MgCd2WO6 [R3] was studied in HSE06, where its CBM effective mass equals 0.88 m_0.